Computed values

At the PBEsol on r2SCAN geometries level, slip by 1/2[1-10] on (110) in TiN [Fm-3m] (under 2% tensile biaxial strain in the plane) (remark: not checked against measurements) shows a γ_usf with in-plane atomic positions held fixed and relaxation along the plane normal of 1420 mJ/m².